DFT results

Task: estimate the r2SCAN+rVV10 result for a supported cluster of 4 niobium atoms on bare β-Si3N4(0001) (lowest flat-lying form) (remark: the surface is metastable, as it has a lower form).
Answer: shortest Nb-Nb internuclear distance in the cluster 2.37 Å, shortest distance to a surface N atom 2.00 Å, sum of the Bader charges of the cluster atoms 4.30 e, net Hirshfeld spin moment of the cluster 3.7 μB and adhesion energy of the cluster to the support, without cluster relaxation energy (positive = attractive) 21.14 eV